DFT results

crystal	symmetry	functional	result
triclinic Al5F18Pd	P-1	r²SCAN	bulk modulus 49 GPa
orthorhombic ClGa2HP2	Pmn2_1	r²SCAN+rVV10	volume 19.7 Å³ per atom